{"formula": "HF on the clean rutile SnO2(110) surface", "case": "coverage 0.78 per nm², reacted: split into F (on Sn) and H (on O), 1 F-H bond opened", "xc": "r2SCAN+rVV10", "nonlocal dispersion term of the adsorption energy [eV]": -0.12}
{"formula": "anatase TiO2", "case": "Cu_Ti center, charge +2, spin 5/2, about Cs symmetry, nucleus: O with 2 Ti at 1.92 to 1.95 Å and 1 Cu at 1.98 Å, 1.98 Å from the atom with the most spin, mean of 2 alike", "xc": "HSE06 hybrid DFT", "remark": "a lower, rearranged state exists", "isotropic ¹⁷O hyperfine coupling a [MHz]": -14.4, "axial ¹⁷O hyperfine coupling b (A∥ = a + 2b) [MHz]": -4.78, "quadrupole coupling eQVzz/h of ¹⁷O [MHz]": -4.50, "field-gradient asymmetry η": 0.19, "net spin on the atom (in its Voronoi cell) [electrons]": 0.169, "net s spin on the atom (in its PAW sphere) [electrons]": 0.010}